When ordered Hf$_{0.25}$Zr$_{0.75}$O$_{2}$ (space group I-42m) is calculated with r2SCAN meta-GGA, the density is 7.14 g/cm³, the energy above competing phases is 32 meV/atom and the cohesive energy is 7.57 eV/atom.

We ran r2SCAN meta-GGA on Ba$_{6}$IrPd$_{2}$ (space group Pnnm) and found that its bulk modulus is 18 GPa.

When Ba$_{3}$O$_{2}$ (space group I4$_{1}$md) is calculated with r2SCAN meta-GGA, the density is 3.96 g/cm³, the energy above competing phases is 64 meV/atom, the cohesive energy is 4.51 eV/atom and the states at Fermi level is 0.19 per eV per atom.

When the (0001) surface plane of Ba$_{3}$MgRe$_{2}$O$_{9}$ (space group P-3m1) is calculated with r2SCAN meta-GGA (remark: may be polar), the surface energy is 1.36 J/m².

We ran HSE06 hybrid DFT on MgB$_{4}$ (space group Pnma) and found that its theoretical least direct gap is 1.10 eV.

When Hf$_{3}$GeO$_{8}$ (space group I-42m) is calculated with HSE06 hybrid DFT, the formation energy is -3.15 eV per atom.

We ran r²SCAN+rVV10 on CsMg$_{4}$Sb$_{2}$P (space group P4/mmm) and found that its shear modulus is 21 GPa and its Young's modulus is 51 GPa.

When K$_{4}$IrO$_{4}$ (space group C2/m) is calculated with r2SCAN meta-GGA, the bulk modulus is 34 GPa.

We ran r2SCAN meta-GGA on CePd2Al3 (space group P6/mmm) and found that its magnetic moment is 0.00 μB per atom.

When the (11-20) surface of SrAu8Bi3 (space group R3m) is calculated with r²SCAN+rVV10, the surface energy is 0.93 J/m².

When the (103) surface of Pr3Pd4Ge4 (space group Immm) is calculated with r2SCAN meta-GGA, the work function is 3.25 eV.

We ran isotropic Eliashberg theory in PBEsol on MgSc$_{2}$S$_{3}$ (space group P-3m1) and found that its superconducting temperature by isotropic Eliashberg theory is 0.9 K.

We ran r²SCAN's bands fitted to HSE06's (with spin-orbit coupling) on RbCu3Se2 (space group P-3m1) and found that its band gap of the bands used, in HSE06 with spin-orbit coupling is 2.60 eV.

We ran HSE06 hybrid DFT on TaNb$_{2}$O$_{6}$ (space group P4$_{2}$/mnm) and found that its largest atomic moment is 0.19 μB and its magnetisation is 0.11 T.

When MoTeSe (space group P-3m1) is calculated with r²SCAN+rVV10, the volume is 23.1 Å³ per atom.

We ran r²SCAN+U on FeUO$_{4}$ (space group Pca2$_{1}$) and found that its bulk modulus is 128 GPa.

When KHf4S8 (space group R-3m) is calculated with r2SCAN meta-GGA, the formation energy is -1.83 eV per atom.

We ran HSE06 hybrid DFT on ErTeI (space group Pmmn) (remark: 4f levels left out) and found that its theoretical least direct gap is 2.01 eV and its theoretical band gap with spin-orbit coupling is 1.74 eV.

When the (10-10) surface plane of LaPd$_{2}$Al$_{3}$ (space group P6/mmm) is calculated with r2SCAN meta-GGA, the surface energy is 1.31 J/m².

We ran r²SCAN with independent particles and HSE06's gap, where absorption reaches 1 per μm on In2O3 (space group Pbcn) (remark: 0.50 eV above the gap) and found that its photon energy at which absorption reaches 1 per μm is 3.03 eV.

When the (001) surface of Ag3Sb (space group Pmmn) is calculated with r2SCAN meta-GGA, the work function is 4.50 eV.

When RbNa$_{2}$TaO$_{4}$ (space group I-42m) is calculated with r2SCAN meta-GGA, the lattice thermal conductivity along a at 300 K by the Boltzmann equation in r2SCAN is 3.15 W/(m K), the lattice thermal conductivity along b at 300 K by the Boltzmann equation in r2SCAN is 3.15 W/(m K), the lattice thermal conductivity along c at 300 K by the Boltzmann equation in r2SCAN is 2.14 W/(m K), the free path beyond which half of the heat is carried at 300 K by the Boltzmann equation in r2SCAN is 16.2 nm, the mean lattice thermal conductivity with one isotope of each element at 300 K by the Boltzmann equation in r2SCAN is 2.81 W/(m K) and the share of the heat-carrying phonons' scattering that is by four-phonon collisions at 300 K by the Boltzmann equation in r2SCAN is 12.6 %.

We ran HSE06 hybrid DFT on AgPtF$_{6}$ (space group P-1) and found that its theoretical band gap is 1.73 eV.

When the (1 0 1) surface plane of MoCoB (space group Pnma) (treated as non-magnetic) is calculated with r2SCAN meta-GGA, the surface energy is 3.80 J/m².